Computed values

| Compound | Theory | Remark | Standard deviation over sites of the Fermi level, counted upwards from the conduction band minimum, at which the ion takes two electrons and parts into a neutral O vacancy and a distant ion (charge +1) [eV] |
|---|---|---|---|
| F_O in amorphous In-Ga oxide (In:Ga = 1:2) | r²SCAN | a learned potential made the glass; not checked against measurements | 0.26 |